Within r2SCAN+rVV10+SOC, the (110) surface of CdZnS2 in Pmn21 (10.2 Å film) is found to have an ionization potential (IP) of 6.2 eV.
Within DFT (PBEsol), a (100)-oriented slab of In2O5Sr2 (approximately 14 Å thick, indexed in the ordered unit cell, with Ba on the outermost Sr sites) is found to have an ionization potential (IP) of 3.6 eV.